First-principles data

| crystal | space group | case | method | remark | result |
|---|---|---|---|---|---|
| R3m InGaZnO<sub>4</sub> with 25% of the Ga atoms replaced by Ta (3.1×10²¹ cm⁻³) | - | crystalline, Ga and Zn in distinct layers, ordered neutral dopants, lattice constants fixed at pristine r2SCAN values, SOC neglected | HSE06 on r2SCAN geometries | not checked against measurements; dopant states pin the Fermi level, so the carrier count is an estimate | mean energy of the second-lowest majority-spin Ta d level in the conduction band (above the valence band edge) 5.21 eV; bottom of the second-lowest majority-spin Ta d level in the conduction band (above the valence band edge) 5.11 eV; top of the second-lowest majority-spin Ta d level in the conduction band (above the valence band edge) 5.25 eV; filling of the second-lowest majority-spin Ta d level in the conduction band 2 %; share on Ta of the second-lowest majority-spin Ta d level in the conduction band 75 % |
| M-phase (P21/c) Hf<sub>0.5</sub>Zr<sub>0.5</sub>O<sub>2</sub> (111) film with 5 layers of metal ions and vacuum on both sides | - | alternating planes of hafnium and zirconium, uptake of 1 H<sub>2</sub>O per 49 Å² cell on each face | r2SCAN+rVV10 | not checked against measurements; sensitive to the arrangement of H; the k-mesh can miss a band edge | electron affinity (from the bulk band edge, face with the higher vacuum level) 2.83 eV; electron affinity (from the bulk band edge, face with the lower vacuum level) 2.81 eV |
| H<sub>3</sub>PO<sub>4</sub>-mediated water attack that cleaves the Si–O bond of Si(CH<sub>3</sub>)<sub>3</sub>-OSiH<sub>3</sub> (a molecular model of a low-κ organosilicate) in aqueous solution | - | direct mechanism with no adduct intermediate, 3 additional explicit waters, etchant concentration 1 mol/L | LC-ωPBE-D3(BJ)/SMD//B3LYP-D4 | this method missed its lab check | Gibbs energy of the reactant complex relative to the separated reactants (25 °C) 17.2 kJ/mol; Gibbs energy of the transition state relative to the separated reactants (Si-O forms, Si-O breaks and 2 H transfers, 25 °C) 100.4 kJ/mol; Gibbs energy of the product complex relative to the separated reactants (25 °C) 29.4 kJ/mol |
| gas-phase electron–BCl(NH<sub>3</sub>) collision process yielding the B(NH<sub>3</sub>)⁺ fragment ion, a neutral Cl atom and 2 free electrons | - | - | r2SCAN-D4//ωB97X-D3(BJ) | not checked against measurements | thermochemical threshold energy at 0 K 11.05 eV |
| hydroxylated wurtzite ZnO(0001) (5.6 bridging OH/nm²) | - | surface O atom (bonded to Zn, and to Si of the adsorbate; accepting an H bond from O; 0.7 Å above the adsorbate-free surface's top heavy atom) beside reacted SiMe3Cl (split into C3H9Si (on O) and Cl (on Zn)), adsorbate coverage of 0.92 per nm² | r2SCAN ΔSCF on r2SCAN+rVV10 geometries | its lab check passed, but had no case like this; the slab has an unscreened polarization field; the slab's own field lowers the top's lines by roughly 0.2 eV against the substrate's; other products may be lower | core-level O 1s binding energy (from the vacuum level of the adsorbate-free surface, calibrated to one measured line) 533.33 eV; core-level O 1s binding-energy shift (relative to the substrate's own line) 0.06 eV; initial-state part of the O 1s shift (relative to the substrate's own line) -0.83 eV |
| Mo/N-terminated β-Mo<sub>2</sub>N(001) with adsorbed Mo(HCl)(NH)Cl | - | - | RPBE//rev-vdW-DF2 | the same calculation in rev-vdW-DF2 missed its lab check; some starts fell apart, so it may be short-lived | formation energy (against Mo(s), HCl(g), NH3(g) and H2(g)) -0.85 eV |
| SiO<sub>2</sub> (amorphous, surface OH: 4.1 nm⁻²) | - | band of the umbrella of CH3 bonded to Si (mixed with the rock of CH3 bonded to N; 2 modes per cell) at the reacting site before the step O-H* + O-SiMe2(NMe2)* → (O)2SiMe2* + HNMe2 (earlier: SiMe2(NMe2)2 binds at O-H and loses NMe2 as HNMe2), simulation cell of 1.5 nm² | rev-vdW-DF2 | such values missed their lab check in r2SCAN+rVV10; one small patch, and a learned potential made the glass | harmonic wavenumber (intensity-weighted mean) 1249 cm-1 |
| a-GaZnO (Ga:Zn = 2:1) | - | O atom (bonded to 1 Ga and 2 Zn; 3.43 Å from the defect) at an O vacancy (charge +2; the missing O was bonded to 3 Ga; nearest metals Ga at 2.0 Å, Ga at 2.2 Å, Ga at 2.4 Å, Zn at 3.1 Å and Ga at 3.1 Å) | HSE06 on r2SCAN geometries | such values missed their lab check; a learned potential made the glass; the sign means little, as η is near 1 | quadrupole coupling C_Q of ¹⁷O -3.62 MHz |
| clean Ru(0001) | - | reaction Hf(NMe2)4 → Hf(NMe2)3* + NMe2* (Hf(NMe2)4 = tetrakis(dimethylamido)hafnium) at a full inhibitor layer of benzotriazole (bound by benzotriazole → C6H5N3*; 1.9 per nm²), at a gas pressure of 10 Pa, in a 1.57 nm² simulation cell | transition-state theory on rev-vdW-DF2//r2SCAN+rVV10 | not checked against measurements; an unconfirmed saddle; with estimated vibrations | log10 of the rate constant of the reaction from the adsorbed state in s⁻¹ (250 °C) 7.5 |
| trigonal Al3 Ni2 | P-3m1 | diffusion of interstitial hydrogen | PBEsol on rescaled r2SCAN geometries | not checked against measurements | migration barrier for diffusion within the (001) plane (without zero-point energy) 0.60 eV; migration barrier for diffusion within the (001) plane (with zero-point energy from r2SCAN) 0.59 eV |
| Si<sub>3</sub>Ge in the P-4m2 structure with 6.25% substitution of Ge by C (7.5×10²⁰ cm⁻³) | - | ordered alloy, neutral dopants in a periodic supercell, undoped r2SCAN lattice parameters, without SOC | TASK on r2SCAN geometries | not checked against measurements | shift of the valence band edge on doping (aligned at the host's cores) -0.025 eV; spectral weight kept by the valence band edge 95 %; share of the valence band edge on C 1.5 %; shift of the conduction band edge on doping (aligned at the host's cores) 0.010 eV; spectral weight kept by the conduction band edge 95 %; share of the conduction band edge on C 1.4 % |
| aqueous-phase deprotonation reaction NH<sub>3</sub>OH⁺ → NH<sub>2</sub>OH + H⁺ | - | ligand, in any protonation state: hydroxylamine | ωB97M-V/SMD//B3LYP-D4 with 12 explicit outer waters plus a DLPNO-CCSD(T) correction found without them | the method's mean absolute error on like measurements is 1.0 log units | pKa at 25 °C 6.1 |
| Hf<sub>2</sub>Si<sub>2</sub>O<sub>5</sub>N<sub>2</sub> glass | - | reaction Hf-N + H2O → Hf-OH + H-N of one molecule with one Hf-N bond, local geometry of one 2.01 Å bond selected for an energetically low transition state: target Hf linked to 3 O and 2 N, outgoing N to 4 Hf with back bonds at 96°, 103° and 151° to the reacting bond | transition-state theory on r2SCAN+rVV10 | not checked against measurements; a learned potential made the glass; other bonds change too; may be several orders of magnitude too high; the search is unsure in glasses with a metal; the attacked bond doesn't fully break; no tunnelling or back reaction | log10 of the rate constant in s⁻¹ (once the molecule is beside the bond, 25 °C) 11.9; log10 of the rate per bond in s⁻¹ (in equilibrium with the gas at 1 bar, 25 °C) 11.9 |
| gaseous Pt(acac)2⁺ | - | doublet, cation of: bis(acetylacetonato)platinum | ωB97X-D3(BJ) | - | Pt-O distance (center to ligand) 1.944 Å; smallest O-Pt-O angle 87 degrees; largest O-Pt-O angle 180 degrees |
| interstitial B at the coincidence interface of C54 TiSi2(001) with bcc Ta(110) | - | most stable interstitial site, one solute atom per 1.18 nm², matched at 6:15 surface cells, rotated by 10.7°, Ta strained by 1.6% and 0.2%, with a the shortest axis and c the longest | r²SCAN | not checked against measurements; an idealized interface, with no sites tried inside the Ta | segregation energy from an interstitial site in bulk TiSi2 (negative if bound) -1.01 eV |
| RhCl(PF3) adsorbed on Al/Rh-terminated RhAl(110) | - | - | rev-vdW-DF2 | this method missed its lab check; some starts fell apart, so it may be short-lived | formation energy (against Rh(s), HCl(g), HF(g), PH3(g) and H2(g)) -3.59 eV |
| the aqueous cleavage of the Si-O bond of Si(C2H5)(OH)2-OSiH3 (a cluster model of a low-k film or a silane's monolayer) by HF with H3O⁺ | - | 3 further explicit waters, etchant at 1 mol/L, its parts already together, associative path | PBE0-D3(BJ)/SMD//B3LYP-D4 | this method missed its lab check | Gibbs energy of the product complex relative to the separated reactants (25 °C) 10.3 kJ/mol |
| gaseous Ru(dmbd) | - | name: (2,3-dimethylbutadiene)ruthenium | ωB97M-V//ωB97X-D3(BJ) | not checked against measurements | vertical ionization energy 6.19 eV; adiabatic ionization energy 6.03 eV; vertical electron affinity 0.20 eV; adiabatic electron affinity 0.25 eV; anion vertical detachment energy 0.22 eV |
| cubic Rh | Fm-3m | self-supporting film (orientation (100), thickness 0.76 nm), slab of 4 atomic layers, ordered Cl adlayer (6.9 atoms/nm²) on the top surface, 300 K, transport along [011] | r²SCAN | not checked against measurements | ballistic conductance per width 14.0 G₀/nm; ballistic conductance per cross-sectional area 1.42 ×10¹⁵ S/m²; ratio to the bulk's ballistic conductance per area 0.614; ratio to the bulk's conductivity (at the same constant relaxation time) 0.366 |
| Si2Cl6 adsorbed on Si-terminated CoSi2(111) | - | - | r2SCAN+rVV10//rev-vdW-DF2 | the same calculation in rev-vdW-DF2 missed its lab check | adsorption energy (negative if bound) -0.51 eV; formation energy (against HCl(g), SiH4(g) and H2(g)) -5.43 eV |
| GaN | P63mc | inversion domain boundary of the type IDB* on (10-10), with 10×10²⁰ free electrons per cm³ | HSE06 on r2SCAN geometries | not checked against measurements; the cell has little or no gap | fault energy 314 mJ/m² |
| zincblende InP | F-43m | oxygen at the phosphorus position, charge state -1, free-carrier scattering neglected, defect concentration 1 × 10²⁰ cm⁻³ | PBEsol (partly with r2SCAN force constants) + T-matrix and Boltzmann transport | the same calculation in r2SCAN missed its lab check on dopants that give free carriers; the defect's scattering is probably a little low; from a small supercell, whose images affect the defect strongly | lattice thermal conductivity at 200 K 36.4 W/(m K); lattice thermal conductivity at 400 K 19.6 W/(m K); lattice thermal conductivity at 600 K 13.0 W/(m K) |
| InGaZnO<sub>4</sub> quenched into the amorphous state at 270 K ps⁻¹ | - | In atom (bonded to 6 O; to 5 O without the defect; 2.81 Å from the defect) at interstitial H (charge -1; as a hydroxyl; nearest metals In at 2.5 Å, In at 2.5 Å, In at 2.8 Å, Zn at 2.8 Å and In at 3.0 Å) | HSE06 on r2SCAN geometries | such values missed their lab check, which had only other elements; a learned potential made the glass; metals trap two of the electrons, and in HSE06 such forms are almost never as stable as charge +1 | quadrupole coupling C_Q of ¹¹⁵In 215 MHz |
| isolated neutral Y–Pb diatomic system | - | lowest electronic state found, unrestricted calculation | scalar-relativistic r2SCAN | - | expectation value of S² (0.35 Å apart) 0.75; expectation value of S² (0.4 Å apart) 3.78; expectation value of S² (0.45 Å apart) 15.75; expectation value of S² (0.5 Å apart) 4.67; expectation value of S² (0.6 Å apart) 3.77; expectation value of S² (0.7 Å apart) 0.75 |